Computed values

With HSE06, we obtain for interstitial Ta in 3C-SiC in F-43m (charge +3) (remark: from a small supercell, whose images affect the defect strongly; rough, as a distortion around the defect is nearly unstable) a stretching force constant between Ta and C (the nearest C) of 30.1 eV/Å², a stretching force constant between Ta and Si (the 2 nearest Si) of 22.6 eV/Å², a stretching force constant between Ta and C (the 2nd to 5th nearest C) of 7.0 eV/Å² and a stretching force constant between Ta and Si (the 3rd to 4th nearest Si) of 10.9 eV/Å².